{"compound": "Al at the Σ7 (321)[-111] symmetric tilt grain boundary in bcc Mo", "system": "substituting for Mo, 1.08 solute atoms per nm²", "method": "r2SCAN", "nearest-neighbor Al-Mo distance (shortest) [angstrom]": 2.55, "Bader partial charge on the Al solute [e]": 1.16, "GB expansion along the plane normal, referenced to the clean GB [angstrom]": -0.03}